First-principles data

1. IrCu₅ [C2/m, monoclinic], 193Ir Mössbauer parameters: r²SCAN isomer shift against Ir metal (Ir) 0.39 mm/s
2. Ca₄MgIr [C2/c, monoclinic], 193Ir Mössbauer parameters: r²SCAN isomer shift against Ir metal (Ir) 1.63 mm/s
3. La₂RhIr [Amm2, orthorhombic], 193Ir Mössbauer parameters: r²SCAN isomer shift against Ir metal (Ir) 2.31 mm/s
4. La3Ir2 [R-3], 193Ir Mössbauer spectrum: r²SCAN isomer shift against Ir metal (Ir) 2.58 mm/s
5. TlNi₂IrO₆ [R3, rhombohedral], 193Ir Mössbauer parameters: r²SCAN isomer shift against Ir metal (Ir) -0.30 mm/s
6. LaFeIrGe₂ [I4̄m2, tetragonal], 193Ir Mössbauer parameters: r²SCAN isomer shift against Ir metal (Ir) -0.27 mm/s
7. YIrAl4Si2 [P4/mmm], 193Ir Mössbauer spectrum: r²SCAN isomer shift against Ir metal (Ir) 1.17 mm/s
8. LaRhIrSi₂ [I4̄m2, tetragonal], 193Ir Mössbauer parameters: r²SCAN isomer shift against Ir metal (Ir) 0.07 mm/s
9. Y₂Ni₃IrP₄ [P4̄m2, tetragonal], 193Ir Mössbauer parameters: r²SCAN isomer shift against Ir metal (Ir) -0.32 mm/s
10. Zr₂Ir₃Ge [R3̄m, rhombohedral], 193Ir Mössbauer parameters: r²SCAN isomer shift against Ir metal (Ir) 0.39 mm/s
11. CaIrF₆ [R3̄, rhombohedral], 193Ir Mössbauer parameters: r²SCAN isomer shift against Ir metal (Ir) -1.75 mm/s
12. Ca₂Ni₃IrSb₄ [P4̄m2, tetragonal], 193Ir Mössbauer parameters: r²SCAN isomer shift against Ir metal (Ir) -0.64 mm/s
13. Mo2Rh9Ir [P-1], 193Ir Mössbauer spectrum: r²SCAN isomer shift against Ir metal (Ir) 0.89 mm/s
14. Y₂Ni₄IrAs₃ [P4̄m2, tetragonal], 193Ir Mössbauer parameters: r²SCAN isomer shift against Ir metal (Ir) 0.34 mm/s
15. Zr₃RuIr₂ [Cmmm, orthorhombic], 193Ir Mössbauer parameters: r²SCAN isomer shift against Ir metal (Ir) 1.47 mm/s
16. WNiRhIr [I4̄m2, tetragonal], 193Ir Mössbauer parameters: r²SCAN isomer shift against Ir metal (Ir) 1.03 mm/s
17. LaIrCd [Cmcm, orthorhombic], 193Ir Mössbauer parameters: r²SCAN isomer shift against Ir metal (Ir) 1.78 mm/s
18. CaIrGaSn [Cmc2₁, orthorhombic], 193Ir Mössbauer parameters: r²SCAN isomer shift against Ir metal (Ir) 0.30 mm/s
19. La6Rh2IrPt [R3], 193Ir Mössbauer spectrum: r²SCAN isomer shift against Ir metal (Ir) 3.57 mm/s
20. Ba₂IrPdGe [P4/nmm, tetragonal], 193Ir Mössbauer parameters: r²SCAN isomer shift against Ir metal (Ir) -0.52 mm/s
21. AgIrCl₂F₄ [C2/m, monoclinic], 193Ir Mössbauer parameters: r²SCAN isomer shift against Ir metal (Ir) -0.63 mm/s
22. ScMgNiIr [F4̄3m, cubic], 193Ir Mössbauer parameters: r²SCAN isomer shift against Ir metal (Ir) 1.38 mm/s, quadrupole splitting (Ir) 0.00 mm/s
23. YbNiIr [Imma], 193Ir Mössbauer spectrum: r²SCAN isomer shift against Ir metal (Ir) 1.57 mm/s
24. Hf₃Zr₃IrSb₂ [P6̄2m, hexagonal], 193Ir Mössbauer parameters: r²SCAN isomer shift against Ir metal (Ir) 2.56 mm/s